Computed values

## CaLaAuGa [F-43m]
PET-OMAD-S (machine-learned potential) results
frequency of the lowest Γ-point optical mode (negative values denote imaginary frequencies): 61.41 cm-1

## BaCaCdP2 [Cmc21]
GLLB-SC results
reciprocal of the direction-averaged inverse hole effective mass: 0.384 m0